| formula | system | method | remark | zero-point correction to the forward barrier (with hydrogen) [eV] | zero-point correction to the forward barrier (with deuterium) [eV] | zero-point correction to the reverse barrier (with hydrogen) [eV] | zero-point correction to the reverse barrier (with deuterium) [eV] | zero-point correction to the reaction energy (with hydrogen) [eV] | zero-point correction to the reaction energy (with deuterium) [eV] |
|---|---|---|---|---|---|---|---|---|---|
| a regular Hf-O bond near the interface of amorphous HfO2 on amorphous InGaZn4O7 | 1.7 Å into the amorphous HfO2 from interface 2, total charge 0, reaction: among the atoms of Hf-O + HF, a step that breaks In-F, Zn-F, Hf-O, Hf-O and O-H and forms Zn-O, O-H, Hf-F and Hf-F | r2SCAN | one path at one site in one model; a more direct path may be much lower; may include a change elsewhere in the stack; only H's modes are counted, with one too many at the saddle; not checked against measurements | 0.001 | 0.001 | -0.006 | -0.004 | 0.008 | 0.006 |
| oxygen vacancy near the a-HfO$_2$/a-SiO$_2$ interface | 0.8 Å into the amorphous SiO2 from interface 1, total charge 0, reaction: the O vacancy + H2 → 2 H on its cations | r2SCAN | one path at one site in one model; the bonds that change differ from those named; may include a change elsewhere in the stack; only H's modes are counted; not checked against measurements | 0.052 | 0.037 | -0.120 | -0.085 | 0.172 | 0.121 |
| undercoordinated Si atom with three O neighbours near the interface in model 2 of SiO$_2$ on Si(001) | 2.6 Å into the amorphous SiO2 from interface 1, total charge 0, reaction: Si• + HF → Si-F + H | r2SCAN | one path at one site in one model; the released atom ends up bonded, not free; the reactants have a lower arrangement; the products have a lower arrangement; only H's modes are counted, with one too many at the saddle; not checked against measurements | -0.014 | -0.010 | -0.035 | -0.025 | 0.021 | 0.015 |
| silicon dangling bond with two Si neighbors and one O neighbor, near the interface of a HfO$_2$/SiO$_2$ bilayer on Si(001) | 0.5 Å into the Si from interface 4, the lower (001) face of Si against SiO2, total charge +1, reaction: Si-H + H on an anion → bare Si + H2 | r2SCAN | one path at one site in one model; the reactants have a lower arrangement; only H's modes are counted; the same calculation in HSE06 missed its lab check | -0.200 | -0.141 | -0.049 | -0.034 | -0.151 | -0.107 |
| a Si dangling bond (backed by two N and one O) near the interface of Si2N2O on Si(001) | 3.5 Å into the amorphous Si2N2O from interface 1, total charge 0, reaction: Si• + HF → Si-F + H | r2SCAN | one path at one site in one model; the released atom ends up bonded, not free; an end point may not be fully relaxed; only H's modes are counted; not checked against measurements | -0.169 | -0.119 | -0.027 | -0.019 | -0.142 | -0.101 |
| a Ge dangling bond (backed by two Si and one Ge) near the interface of SiO2 on relaxed Si0.75Ge0.25(001) | 0.9 Å into the Si0.75Ge0.25 from interface 1, total charge +1, reaction: Ge-H + H in a bond of the channel → bare Ge + H2 | r2SCAN | one path at one site in one model; only H's modes are counted; the same calculation in HSE06 missed its lab check | -0.133 | -0.094 | -0.101 | -0.071 | -0.032 | -0.023 |
| oxygen vacancy near the a-HfO$_2$/a-InGa$_3$Zn$_2$O$_8$ interface | 1.7 Å into the amorphous InGa3Zn2O8 from interface 2, total charge +1, reaction: H in the O vacancy → the vacancy + H on a nearby anion | r2SCAN | one path at one site in one model; only H's modes are counted; not checked against measurements | -0.057 | -0.040 | -0.183 | -0.129 | 0.126 | 0.089 |
| dangling-bond center Ga2Al≡As• near the interface between Al$_2$O$_3$ and an As-terminated GaAs(001) substrate | 1.0 Å into the GaAs from interface 2, the lower As-terminated (001) face of GaAs against Al2O3, total charge 0, reaction: As• + H2O → As-OH + H | r2SCAN | one path at one site in one model; the released atom ends up bonded, not free; an end point may not be fully relaxed; more than one step, with one saddle converged; the path dips below its start; the reactants have a lower arrangement; the products have a lower arrangement; only H's modes are counted; not checked against measurements | -0.213 | -0.151 | -0.031 | -0.022 | -0.182 | -0.129 |
| O vacancy near where Al$_2$O$_3$ meets the cation-terminated (001) face of In$_{0.5}$Ga$_{0.5}$As | 2.0 Å into the amorphous Al2O3 from interface 1, the upper cation-terminated (001) face of In0.5Ga0.5As against Al2O3, total charge +1, reaction: H in the O vacancy → the vacancy + H on a nearby anion | r2SCAN | one path at one site in one model; the reactants have a lower arrangement; the products have a lower arrangement; only H's modes are counted; not checked against measurements | -0.061 | -0.043 | -0.145 | -0.102 | 0.084 | 0.059 |
| regular Si-N bond near the interface of nitrided SiO2 on 4H-SiC(11-20) | 0.8 Å into the 4H-SiC from interface 1, total charge 0, reaction: among the atoms of Si-N + H2O, a step that breaks Si-O and O-H and forms Si-O, Si-O and N-H | r2SCAN | one path at one site in one model; a more direct path may be much lower; only H's modes are counted; not checked against measurements | -0.136 | -0.096 | -0.126 | -0.089 | -0.009 | -0.007 |
| host O atom near the interface of a-Al$_2$O$_3$ on a-In$_3$GaZn$_2$O$_8$ | 2.0 Å into the amorphous Al2O3 from interface 1, total charge +1, reaction: O-H → H on another O, sought towards the channel's middle | r2SCAN | one path at one site in one model; only H's modes are counted; not checked against measurements | -0.125 | -0.088 | -0.131 | -0.093 | 0.006 | 0.004 |
| O vacancy in the vicinity of the a-InGaZnO$_4$/a-SiO$_2$ interface (model no. 2) | 1.8 Å into the amorphous SiO2 from interface 1, total charge +1, reaction: among the atoms of Si-H-Si, a step that breaks In-O, In-O, Zn-O, O-Si and Si-H and forms In-O, In-O, Si-Si and O-H | r2SCAN | one path at one site in one model; a more direct path may be much lower; more than one step, with one saddle converged; the products have a lower arrangement; only H's modes are counted; not checked against measurements | -0.087 | -0.062 | -0.157 | -0.111 | 0.070 | 0.049 |
| a regular O atom near the interface of amorphous HfO2 on amorphous InGaZnO4 | 0.7 Å into the amorphous HfO2 from interface 2, total charge +1, reaction: O-H → H on another O, sought towards the channel's middle | r2SCAN | one path at one site in one model; the reactants have a lower arrangement; only H's modes are counted; not checked against measurements | -0.139 | -0.098 | -0.146 | -0.103 | 0.007 | 0.005 |
| oxygen vacancy near the a-Al$_2$O$_3$/a-InGaZn$_4$O$_7$ interface | 0.2 Å into the amorphous Al2O3 from interface 1, total charge +1, reaction: H in the O vacancy → the vacancy + H on a nearby anion | r2SCAN | one path at one site in one model; may include a change elsewhere in the stack; only H's modes are counted; not checked against measurements | -0.056 | -0.040 | -0.183 | -0.129 | 0.127 | 0.090 |
| ordinary In–O bond in the vicinity of the interface of amorphous HfO$_2$ on amorphous In$_3$GaZn$_2$O$_8$ | 2.3 Å into the amorphous In3GaZn2O8 from interface 1, total charge 0, reaction: among the atoms of In-O + HF, a step that breaks O-H and forms O-H | r2SCAN | one path at one site in one model; a more direct path may be much lower; only H's modes are counted; not checked against measurements | -0.047 | -0.034 | -0.059 | -0.042 | 0.011 | 0.008 |
| Si dangling bond back-bonded to one Ge, one O and one Si near the interface of HfO$_2$/SiO$_2$ on Si$_{0.75}$Ge$_{0.25}$(001) pseudomorphically strained to Si | 0.6 Å into the Si0.75Ge0.25 from interface 1, the upper (001) face of Si0.75Ge0.25 against SiO2, total charge 0, reaction: Si-H + HCl → Si-Cl + H2 | r2SCAN | one path at one site in one model; an end point may not be fully relaxed; only H's modes are counted, with one too many at the saddle; not checked against measurements | 0.000 | 0.000 | 0.068 | 0.048 | -0.068 | -0.048 |
| O vacancy near the o-Hf$_{0.5}$Zr$_{0.5}$O$_2$(100)/a-SiO$_2$ interface | 0.3 Å into the orthorhombic Hf0.5Zr0.5O2 from interface 1, total charge 0, reaction: the O vacancy + H2 → 2 H on its cations | r2SCAN | one path at one site in one model; the bonds that change differ from those named; the reactants have a lower arrangement; only H's modes are counted; not checked against measurements | -0.039 | -0.028 | -0.100 | -0.071 | 0.061 | 0.043 |
| oxygen vacancy near the a-Al$_2$O$_3$/a-InGaZnO$_4$ interface | 1.4 Å into the amorphous Al2O3 from interface 2, total charge +1, reaction: H in the O vacancy → the vacancy + H on a nearby anion | r2SCAN | one path at one site in one model; the products have a lower arrangement; only H's modes are counted; not checked against measurements | -0.087 | -0.062 | -0.189 | -0.134 | 0.102 | 0.072 |
| N dangling bond (backed by two Si and one Ga) near the interface of Si$_3$N$_4$ on the polar faces of GaN | 1.3 Å into the amorphous Si3N4 from interface 1, the Ga face, (0001), of GaN against Si3N4, total charge +1, reaction: N-H + H on an anion → bare N + H2 | r2SCAN | one path at one site in one model; more than one step, with one saddle converged; a lower spin state wasn't relaxed; no saddle lies above both ends; only H's modes are counted, with one too many at the saddle; not checked against measurements | -0.240 | -0.170 | -0.042 | -0.030 | -0.198 | -0.140 |
| N vacancy close to the SiO$_2$/GaN interface for the two polar orientations of GaN | 1.3 Å into the GaN from interface 1, the Ga face, (0001), of GaN against SiO2, total charge +1, reaction: the N vacancy + H2 → 2 H on its cations | r2SCAN | one path at one site in one model; only H's modes are counted; not checked against measurements | -0.021 | -0.015 | 0.003 | 0.002 | -0.023 | -0.017 |
| host O atom near the interface of a-Al$_2$O$_3$ on a-InGa$_3$Zn$_2$O$_8$ | 0.8 Å into the amorphous InGa3Zn2O8 from interface 2, total charge +1, reaction: O-H → H on another O, sought towards the channel's middle | r2SCAN | one path at one site in one model; an end point may not be fully relaxed; a higher saddle may be missing; the path dips below its start; the reactants have a lower arrangement; only H's modes are counted; not checked against measurements | -0.001 | -0.001 | -0.036 | -0.026 | 0.035 | 0.025 |